tetragonal HgBeSe2 (space group I-42d)
functional: the study of doping limits (r²SCAN, against HSE06's band edges)
n-type doping limit below the conduction-band bottom: 0.265 eV
p-type doping limit above the valence-band top: -0.27 eV

cubic In7AlAs8(311) surface (space group F-43m)
functional: r²SCAN+rVV10
surface energy: 0.87 J/m²

rhombohedral Ca3UO6 (space group R-3)
functional: the study of doping limits (r²SCAN, against HSE06's band edges)
n-type doping limit below the conduction-band bottom: -0.524 eV
p-type doping limit above the valence-band top: 0.80 eV

HgZn3S4 (space group P-43m), start: r²SCAN
functional: GW (G0W0@r²SCAN)
calculated band gap: 2.64 eV

tetragonal In2MoO6 (space group P42/mnm)
functional: derived from a search for surface states (r²SCAN)
remark: may differ on a face or cut of like energy
share of the crystal's semilocal gap that the face keeps: 76 %

NiTa2O6 (space group P42/mnm)
functional: r²SCAN+U+rVV10
bulk modulus: 216 GPa

Y2ZrO5 (space group Cmcm)
functional: hybrid DFT (HSE06)
calculated band gap: 5.85 eV

orthorhombic Sr2Sn(111) surface (space group Pnma)
functional: DFT (r2SCAN)
surface energy: 0.60 J/m²